Simulation summary

r²SCAN+rVV10 predicts that NaMgGeSe3 (No. 12) has a formation energy of -0.99 eV/atom.
r2SCAN meta-GGA predicts that Zr2CN (No. 194) has a formation energy of -1.25 eV/atom.
r2SCAN meta-GGA predicts that Sr2HfO4 (No. 138) has a formation energy of -3.45 eV/atom.
r2SCAN meta-GGA gives NdOsSi3 (No. 107) a formation energy of -0.65 eV/atom.
r²SCANh predicts that EuAg7Cd4InSn3Te12S4 (No. 1) has a formation energy of -0.42 eV/atom.
r2SCAN meta-GGA gives ordered Ti3Sn0.0625Si0.9375 (No. 187) a formation energy of -0.46 eV/atom.
r²SCAN+rVV10 gives CuAlCOCl4 (P-1) a formation energy of -1.27 eV/atom.
r2SCAN meta-GGA predicts that CsSc2ZrTe2 (No. 123) has a formation energy of -0.98 eV/atom.
r²SCAN+U+rVV10 gives LuCuO3 (No. 62) a formation energy of -2.27 eV/atom.
r2SCAN meta-GGA gives Cs3PbLa4Ta5O21 (No. 1) a formation energy of -3.07 eV/atom.
HSE06 hybrid DFT gives RhVO4 (No. 109) a formation energy of -1.70 eV/atom.
r2SCAN meta-GGA gives RuSO4 (No. 63) a formation energy of -1.01 eV/atom.
HSE06 hybrid DFT predicts that Ba3Sc2O5F2 (No. 139) has a formation energy of -3.42 eV/atom.
r²SCAN+rVV10 predicts that Cs3CaH5 (Immm) has a formation energy of -0.42 eV/atom.
r2SCAN meta-GGA predicts that Zr4Pb3C2 (P-6m2) has a formation energy of -0.66 eV/atom.
r2SCAN meta-GGA predicts that Au3Ge2P4 (No. 15) has a formation energy of -0.13 eV/atom.
r²SCAN+rVV10 predicts that CsCuAl2Te4 (Ima2) has a formation energy of -0.65 eV/atom.
r²SCAN+rVV10 predicts that CaY2Te4 (No. 14) (non-spin-polarized) has a formation energy of -1.62 eV/atom.
r2SCAN meta-GGA predicts that Mg3In28CrN32 (No. 156) has a formation energy of -0.17 eV/atom.
r2SCAN meta-GGA predicts that YRh3Be (Pm-3m) has a formation energy of -0.58 eV/atom.
HSE06 hybrid DFT gives MgZn5O6 (No. 36) a formation energy of -1.73 eV/atom.
r2SCAN meta-GGA predicts that Sr2CaSbBO3 (P63/mmc) has a formation energy of -2.57 eV/atom.
r2SCAN meta-GGA gives Ni2Sn5 (No. 139) a formation energy of -0.09 eV/atom.
r²SCAN+U predicts that La2CoSnO6 (No. 14) has a formation energy of -2.79 eV/atom.
r2SCAN meta-GGA predicts that Hf2Pb2N (P-3m1) has a formation energy of -0.77 eV/atom.
r2SCAN meta-GGA gives ZnO (Cmmm) a formation energy of -1.55 eV/atom. When ZnO (zincite, P63mc) is measured, the formation enthalpy is -350.7 kJ/mol (298 K).
r2SCAN meta-GGA predicts that Hf2Cd2N (No. 164) has a formation energy of -0.84 eV/atom.
r2SCAN meta-GGA predicts that Zr2Ta4C5 (No. 12) has a formation energy of -0.85 eV/atom.
r2SCAN meta-GGA predicts that BaSrSF2 (No. 38) has a formation energy of -3.45 eV/atom.
r²SCANh gives Li7Ag2Ta15O44 (No. 146) a formation energy of -2.74 eV/atom.
r2SCAN meta-GGA gives Mg2Ti3Nb4N9 (Fm-3m) a formation energy of -1.44 eV/atom.
r2SCAN meta-GGA gives Co4Pt (No. 87) a formation energy of -0.04 eV/atom.